Simulation summary

crystal	symmetry	case	theory	remark	result
amorphous InGaZnO4 with 6.9 OH per nm²	-	etch step *Ga + *OH + HI(g) → *Ga-I + H2O(g) (HI turning OH into H2O, with its I going to Ga), 1.16 nm² cell	r2SCAN+rVV10	one patch of a glass that a learned potential made; the surface is metastable, as it has a lower form	zero-point vibrational energy correction to the adsorption energy before reaction 0.05 eV; zero-point energy correction to the reaction energy, from separated reactants to separated products 0.07 eV
gaseous AlCl2(dmae)	-	name: dichloro(2-dimethylaminoethoxo)aluminium	ωB97X-D3(BJ)	-	shortest distance from the central aluminum atom to a ligand chlorine atom 2.110 Å; longest Al–Cl distance from the central atom to a ligand 2.120 Å; distance between the aluminum and oxygen atoms 1.729 Å; distance between the aluminum and nitrogen atoms 2.007 Å; chlorine–aluminum–chlorine angle 114 deg; min ∠Cl-Al-N 105 deg
CH3I adsorbed on the Mo(110) surface	-	-	detailed balance with unit sticking on r2SCAN+rVV10//rev-vdW-DF2	the same calculation in rev-vdW-DF2 missed its lab check on binding energies	log10 k_des(200 °C) in s⁻¹ 0.6; log10 k_des(300 °C) in s⁻¹ 3.1; log10 k_des(400 °C) in s⁻¹ 4.8
unsupported (110) nanosheet comprising 5 cationic layers of t-HfO2 (P42/nmc)	-	indexed with a = 3.6 Å, b = 3.6 Å, c = 5.2 Å, no adsorbates, symmetry imposed	one-shot HSE06 on r2SCAN+rVV10 orbitals and geometries	not checked against measurements; keeps its phase only while its symmetry is held; the k-mesh can miss a band edge	mean ionization potential (IP) of the top and bottom surfaces 8.25 eV; average electron affinity (EA) of the top and bottom surfaces 3.11 eV; calculated bandgap (counting any surface states) 5.14 eV
loss of one H atom from adsorbed CH2NH2 to the N/Ti-terminated TiN(100) surface, leaving CH2NH* and H*	-	-	RPBE//rev-vdW-DF2	-	activation energy from the adsorbed reactant 1.34 eV
gaseous Ti(iPr)Cl3⁺	-	doublet, cation of: trichloro(isopropyl)titanium	ωB97X-D3(BJ)	-	energy of zero-point vibrations 2.595 eV
gas-phase ion-pair formation e⁻ + PH2(NHMe) → PH2⁻ + NHMe⁺ (rearranged) + e⁻	-	-	PBE0-D3(BJ)//ωB97X-D3(BJ)	not checked against measurements	E_th (thermochemical, 0 K) 7.89 eV
hydroxylated m-ZrO2(-111) slab carrying 4.5 bridging OH per nm²	-	reaction O-H* + Mo(NtBu)2(NMe2)2 → O-Mo(NtBu)2(NMe2)* + HNMe2 (Mo(NtBu)2(NMe2)2 = bis(tert-butylimido)bis(dimethylamido)molybdenum), supercell area 1.33 nm², p_gas = 10 Pa	transition-state theory on r2SCAN+rVV10	this method missed its lab check on sticking probabilities; a lower path may exist; includes a rearrangement of the surface	log10 of the net rate per site in s⁻¹ at 150 °C, for this reaction in the absence of competing ones 4.1; log10 of the net rate per site in s⁻¹ at 250 °C, for this reaction in the absence of competing ones 4.1; log10 of the net rate per site in s⁻¹ at 350 °C, for this reaction in the absence of competing ones 3.9; log10 of the net rate per site in s⁻¹ at 450 °C, for this reaction in the absence of competing ones 2.8
scission of surface-bound CH3C(C)CHC(C)C into surface-bound CH3C(C)CHCC and a carbon adatom on Ru(0001)	-	-	r2SCAN+rVV10//rev-vdW-DF2	not checked against measurements	ΔE_rxn (species adsorbed separately) -0.35 eV
a Si dangling bond (backed by two N and one O) near the interface of Si4O5N2 on Si(001)	-	4.1 Å into the amorphous Si4O5N2 from interface 1, total charge 0, reaction: Si-H + H2O → Si-OH + H2	DFT-HSE06	one path at one site in one model; an end point may not be fully relaxed; not checked against measurements	energy of the initial state with respect to a lone neutral passivated site and a free H2O molecule -0.05 eV; transition-state energy E_TS referenced to the isolated neutral passivated dangling bond and H2O(g) 0.02 eV; final-state energy relative to the isolated neutral passivated site and gas-phase H2O -1.94 eV
TaAs	I41md	free-standing 1.8 nm thick (112) film, 16 atomic layers, unlike faces with the top one Ta-terminated	RPBE on rescaled r2SCAN geometries	this method missed its lab check on elements' work functions	electron work function W, mean of the top and bottom sides 4.03 eV
tetragonal Ni2YP2	I4/mmm	structure optimized with r2SCAN	DFT-PBEsol	-	average Fermi velocity 5.50 ×10⁵ m/s
Mg-substituted Pbca Hf0.5Zr0.5O2 (antipolar orthorhombic), Mg/(all cations) = 3.12%, compensating O vacancy site fraction = 1.56%	-	lattice-matched to the polar phase's (111) plane under -2% biaxial strain, own minimum-energy orientation, cation disorder from a single Zr16Hf15MgO63 SQS	r2SCAN+rVV10	-	ECN(O) 3.4; average bond length of O 2.124 Å
gaseous AlMe2(CH2Ph)⁻	-	doublet, anion of: (benzyl)dimethylaluminium	ωB97X-D3(BJ)	-	energy of zero-point vibrations 5.127 eV
cubic scandium trialuminide (Al3Sc)	Pm-3m	iron on the aluminum sublattice at an SISF on (111), 1/3[-1-12] translation across the fault plane	DFT-r2SCAN	not checked against measurements	ΔE_seg (site adjacent to the fault plane, nearest position, negative = segregation favored) -0.171 eV; change in fault energy per 1% of sites, estimated for a dilute random solid solution -6.8 mJ/m²
gas-phase reaction SiH2Br2 → SiHBr + HBr	-	-	transition-state theory on PBE0-D3(BJ)//ωB97M-V with Lindemann falloff	the same calculation in ωB97M-V missed its lab check on main-group rates; the saddle lies below the separated products	log10 k(T, p) in s⁻¹ for T = 300 °C, p = 100 Pa, bath gas N2 -11.2
CH3CH(CH2)NC(CH2)N adsorbed on Ni/Si-terminated NiSi(111)	-	-	rev-vdW-DF2	-	q_Bader(ads) -2.64 e; adsorbate-induced work function change, one adsorbate per 1.16 nm² -0.70 eV; maximum harmonic vibrational wavenumber of the adsorbate 3047 cm^-1
gas-phase abstraction Ir(EtCp)(chd) + H → Ir(cyclo[C(CH2CH2)CHCHCHCH])(chd) + H2	-	chd: 1,3-cyclohexadiene	ωB97X-D3(BJ)	-	reaction entropy change ΔS at 298 K and a pressure of 1 bar 23.9 J/(mol K); change in zero-point energy on reaction -13.2 kJ/mol
SiMe2Cl2 adsorbed on bare Rh(111)	-	coverage 1.01 × 10¹⁴ cm⁻², molecular state	vdW-DF2	the same calculation in r2SCAN+rVV10 missed its lab check; at best metastable, as a reacted form is lower in r2SCAN+rVV10	adsorbate binding energy E_b (more negative = stronger binding) -0.49 eV
gas-phase dissociative electron attachment e⁻ + Si(iBu)Cl2 → Si(iBu)Cl⁻ + Cl	-	-	PBE0-D3(BJ)//ωB97X-D3(BJ)	not checked against measurements	E_th (thermochemical, 0 K) 2.54 eV
gas-phase dissociative ionization e⁻ + SnMe2 → SnMe + CH3⁺ + 2 e⁻	-	-	PBE0-D3(BJ)//ωB97X-D3(BJ)	not checked against measurements	E_th (thermochemical, 0 K) 12.29 eV
vapor-phase ligand metathesis of Nb(CH3O)5 with BH3 giving NbH(CH3O)4 and BH2OCH3	-	-	r2SCAN-D4//ωB97X-D3(BJ)	not checked against measurements	enthalpy of reaction at 298 K -32.7 kJ/mol
otherwise clean GaAs(001)-β2(2×4)	-	reaction PH2* → PH* + H* (decomposition of an adsorbed fragment; the group's H moves to a surface As atom that is three or more bonds from its site, and its P atom bonds to a surface Ga atom that is two bonds from its site) at a threefold atom at the trench's edge and the dimer atom that it bears (Ga-PH2 and As-H), 2.55 nm² cell	r2SCAN+rVV10	-	d(H–As) at the TS (bond formed) 1.66 Å; d(P–Ga) at the TS (bond formed) 2.47 Å; R(P-H) in the transition-state geometry, bond broken 1.95 Å; lower bound on the imaginary frequency of the transition state 512 cm^-1
gaseous Fe(acac)	-	name: (acetylacetonato)iron	ωB97M-V//ωB97X-D3(BJ)	a ground state's spin is unsure; not a one-electron transition, so may not be a spectrum's first strong band	ΔE_relax (anion, neutral geometry → anion geometry) -0.12 eV
interstitial H in a stack of amorphous Al2O3 between TiN(001) electrodes with 5.2 more O per nm²	-	8.4 Å from the electrode's outer plane at interface 1, in the amorphous Al2O3, 8.6×10¹³ per cm²	DFT-r2SCAN	one site in one model; a lone defect's would differ; only one void was searched; not checked against measurements	E_form (E_F = electrode Fermi level, μ referenced to molecular H2) -0.17 eV
(Mg, Zr)-codoped w-GaN with Mg on 8.33% and Zr on 8.33% of cation sites	-	(0001) layer biaxially strained by 0%, one Ga40Mg4Zr4N48 quasirandom cell, no configurational averaging	DFT-PBEsol	not checked against measurements	low-frequency dielectric constant for E ⊥ c, clamped cell 10.77; low-frequency dielectric constant for E ∥ c, clamped cell 13.15
amorphous multicomponent oxide with In, Ga and Zn cations in a mole ratio of 10:1:1	-	In atom (bonded to 5 O at 2.08 to 2.32 Å), pristine, quenched model 2	DFT-r2SCAN	such values missed their lab check, which had only other elements; a learned potential made the glass	nuclear quadrupole interaction constant C_Q(¹¹⁵In) 352 MHz; electric field gradient asymmetry parameter 0.76
Si(001)-(2×1):H surface, apart from the reacting sites	-	reaction AsH2* + H* → AsH* + H2(g) (elimination from an adsorbed fragment; the group's H leaves with the other site's H, and its As atom bonds to that site) at the two atoms of one dimer (Si-AsH2 and Si-H), periodic surface cell, 2.36 nm²	HSE06-D3(BJ)//r2SCAN+rVV10 with a ωB97M-V cluster correction	not checked against measurements; a structure isn't fully relaxed	forward activation energy 2.53 eV; ΔE‡_rev (adsorbed products) 1.53 eV
substitutional N on the O site in amorphous In-Zn-O (In:Zn = 5:1)	-	site-averaged	DFT-r2SCAN	a learned potential made the glass; not checked against measurements, and a related check on crystals missed	ε(−/+) − E_v 0.87 eV
clean monoclinic HfO2(-111) surface	-	top Hf atom (originally bonded to 6 O) carrying 4 tfac (the surface has 4 H on its O atoms; tfac = trifluoroacetylacetonate), 1.31 nm^2 surface supercell	r2SCAN+rVV10	a state may be metastable; crowded by its periodic images	Bader charge of the Hf atom 2.76 e; summed ligand Bader charge -3.02 e; outward displacement of the Hf atom 2.29 Å; shortest bond length between the Hf atom and the surface 1.97 Å; remaining surface coordination of the Hf atom, ligands excluded 2
cubic Laves phase Mo2Hf	-	structure optimized with r2SCAN	LAK	-	ballistic conductance per unit area across the (001) plane 0.600 ×10¹⁵ S/m²; ballistic conductance per unit area across the (110) plane 0.606 ×10¹⁵ S/m²; ballistic conductance per unit area across the (111) plane 0.594 ×10¹⁵ S/m²
Cu2O(100) with 5.6 bridging OH/nm² (model of native copper oxide)	-	reaction EtOH → OEt* + H* (by O-H scission; EtOH = ethanol), simulation cell cross-section 1.43 nm²	optB88-vdW//r2SCAN+rVV10	not checked against measurements	reaction energy from the separated reactants to the adsorbed products, with the surface annealed -0.79 eV